Computed values

We ran transition-state theory on r²SCAN+rVV10 on the reaction [C2H3O2]* + Mo(NMe2)4 → NMe2* + [C2H3O2]Mo(NMe2)3 (Mo(NMe2)4 = tetrakis(dimethylamido)molybdenum) at a full inhibitor layer of acetic acid (bound by AcOH + OH* → C2H3O2* + H2O; 3.4 per nm²), less one molecule per cell, on amorphous SiO2 with 4.1 OH/nm² (1.45 nm² supercell, gas pressure 10 Pa) (remark: not checked against measurements; from a constrained structure, not a true saddle; one patch of a glass that a learned potential made; the slab has a lower form; with estimated vibrations) and found that its base-10 logarithm of the per-site net rate in s⁻¹ at 150 °C, assuming no competing reactions is -6.1, its base-10 logarithm of the per-site net rate in s⁻¹ at 250 °C, assuming no competing reactions is -5.9 and its base-10 logarithm of the per-site net rate in s⁻¹ at 350 °C, assuming no competing reactions is -5.7.